{"compound": "Cu3CaSi", "space_group": "I4mm, no. 107", "method": "PET-OMat-S (machine-learned potential)", "shear modulus (Hill average) [GPa]": 21.20, "Young's modulus (Hill average) [GPa]": 58.63, "elastic constant C11 [GPa]": 143.1, "elastic constant C12 [GPa]": 24.81, "elastic constant C13 [GPa]": 79.55, "elastic constant C33 [GPa]": 97.03}